Crystal & Symmetry & System & Functional & Remark & Result \\
\hline
wurtzite AlN & P63mc & H on N's site, charge -2, H relaxed off the site, like an interstitial beside a vacancy, no free-carrier scattering, 1e20 defects/cm³, averaged over directions & r2SCAN + T-matrix and Boltzmann transport & this method missed its lab check on dopants that give free carriers; the defect's scattering is probably a little low; its structure depends on the supercell's size & lattice thermal conductivity at 300 K with defect scattering from force-constant changes only 140 W/mK \\
adsorbed cobalt cluster of 4 atoms on the clean Ta-terminated θ-TaN(0001) surface & - & unreacted with the surface & r2SCAN+rVV10 & this method missed its lab check; the program warned about an electronic state; the slab's magnetism may be an artefact; its magnetic state differs between methods & energy of the heaped or upright form less the flat-lying form 1.56 eV \\
Ni at the Σ5 (310)[001] symmetric tilt grain boundary in fcc Rh & - & substituting for Rh, 4.38 solute atoms per nm² & r2SCAN & the functionals differ on the solute's moment & moment on the Ni solute atom 0.76 μ_B \\
H2(ads) + Br(ads) → HBr(ads) + H(ads) on Si-terminated TaSi2(10-12) & - & - & harmonic transition-state theory on rev-vdW-DF2 & this method missed its lab check on barriers; a lower path, on which other bonds change too, may exist & 200 °C forward rate constant per site at unit coverages, log10(k/s⁻¹) -3.3; 300 °C forward rate constant per site at unit coverages, log10(k/s⁻¹) -1.1; 400 °C forward rate constant per site at unit coverages, log10(k/s⁻¹) 0.5; log10 k_b (s⁻¹ per site, unit coverages) at 300 °C 9.2 \\